Experiment gives bulk C (diamond, Fd-3m) a band gap of 5.33 eV. With DFT-PBEsol, we obtain for the (111) surface of C (Fd-3m) (8.2 Å film, hydrogen-capped) a calculated band gap of 2.85 eV.

With HSE06@PBE, we obtain for the (11-20) facet of rhombohedral Li2NbBiO6 (R-3) (7.8 Å thick film) a calculated band gap of 2.55 eV.